Computed values

BiCuNpO6 (P-31c) / r2SCAN meta-GGA / E above hull 69 meV/atom / E_coh 4.89 eV atom⁻¹ / crystallographic density Dx 8.27 g/cm^3 / formation enthalpy with spin-orbit coupling -1.801 eV atom⁻¹
MnPa2S6 (Pnnm) / r²SCAN+rVV10 shifted to the HSE06 gap / RI at 589 nm (along a) 3.54 / index of refraction for b-polarized light (589 nm) 3.68 / n (E ∥ c, λ = 589 nm) 4.06